Simulation summary

formula	space group	case	functional	remark	result	measured
AsF8Sc	Pnma, orthorhombic	-	r2SCAN+rVV10	-	magnetic moment 0.00 μB per atom	-
Co4Fe3Ti	P4/mmm, tetragonal	-	r2SCAN	-	maximum on-site magnetic moment 3.12 μB; saturation magnetisation μ_0M_s 1.85 T; absolute value of the spin polarization at E_F 10 %; FM stabilisation energy against the most favourable competing order 221 meV per magnetic atom	-
AlCoHfMn	P4/nmm, tetragonal	-	r2SCAN	-	magnetic moment 0.42 μB per atom	-
phosphenic fluoride	P212121, orthorhombic	-	the RPA on formation and cohesion (on r2SCAN's orbitals)	-	atomisation energy per atom within the random phase approximation (RPA) 4.51 eV atom⁻¹; formation energy E_f at the RPA level -2.26 eV atom⁻¹	-
ScCo4Al8	I4/mmm	-	r2SCAN	the magnetic order is undecided	maximum on-site magnetic moment 0.71 μB; saturation magnetisation μ_0M_s 0.00 T; absolute value of the spin polarization at E_F 0.00 %; FM stabilisation energy against the most favourable competing order -2 meV per magnetic atom	-
SiTi8	R32, rhombohedral	-	r2SCAN	-	maximum on-site magnetic moment 0.63 μB; saturation magnetisation μ_0M_s 0.10 T; absolute value of the spin polarization at E_F 8 %; FM stabilisation energy against the most favourable competing order 28 meV per magnetic atom	-
B2P2Si	I41md, tetragonal	-	r2SCAN	-	volume per atom 13.1 Å³ per atom	-
ordered Mg0.5Cd0.5As4(1 -1 1) surface	P-1, triclinic	-	r2SCAN+rVV10	-	E_surf 0.69 J/m²	-
GeSi2Te5	P-3m1	-	r2SCAN+rVV10	-	magnetic moment 0.00 μB per atom	-
iron(II) aluminate	I41/amd, tetragonal	-	r2SCAN+U+rVV10	-	heat of formation -2.86 eV atom⁻¹	FeAl2O4 (Fd-3m): formation enthalpy = -472.18 kcal/mol (298 K)
BaOZn5	Cmcm, orthorhombic	nonmagnetic calculation	r2SCAN	-	volume per atom 16.9 Å³ per atom	-
Ga3S4	C2/m, monoclinic	-	r2SCAN+rVV10	-	theoretical smallest direct gap 1.90 eV	-
Ca2O5Y2	P21/m, monoclinic	-	r2SCAN	-	mass per unit volume 4.48 g/cm^3; E_compound − E_competing phases 65 meV per atom; cohesive energy 6.47 eV atom⁻¹	-
Nb2Se5Ta	P21/c, monoclinic	-	r2SCAN+rVV10	the magnetic order is undecided	magnetic moment 0.00 μB per atom	-
BiCrGeO5	Pnnm	-	r2SCAN+U+rVV10	-	theoretical smallest direct gap 2.86 eV	-
Hf2O7W	P21, monoclinic	-	r2SCAN+rVV10	-	heat of formation -3.10 eV atom⁻¹	-
BiCu4O3	P-1, triclinic	nonmagnetic calculation	r2SCAN+rVV10	-	mass per unit volume 8.07 g/cm^3; cohesive energy 4.10 eV atom⁻¹; D(E_F) 0.056 per eV per atom	-
barium cuprate	P42/mmc, tetragonal	-	r2SCAN+U	-	volume per atom 15.1 Å³ per atom	-
Hf7ZrO16	P1	-	PBE0	-	volume per atom 11.2 Å³ per atom	-
lanthanum diiodide	I4/mmm, tetragonal	-	r2SCAN	-	mass per unit volume 5.68 g/cm^3; E_compound − E_competing phases 33 meV per atom; cohesive energy 3.78 eV atom⁻¹; D(E_F) 0.38 per eV per atom	-
delta-AgO5V2	-	-	r2SCAN+U	-	theoretical smallest direct gap 0.94 eV	-
CCoY	P42/mmc, tetragonal	-	r2SCAN	-	B_0 136 GPa	-
MoNb7S4Te12Ti2	P-6m2, hexagonal	double counting: fixed, bands: r2scan, kelvin: 600	r2SCAN+DMFT at 600 K with a fixed double counting	-	magnetic-ion PDOS normalized to the total DOS at the poorer DMFT gap edge (0 when the gap is absent or determined by a wide band) 0.00 %	-
N2NiSi	Pna21, orthorhombic	-	r2SCAN	-	volume per atom 10.0 Å³ per atom	-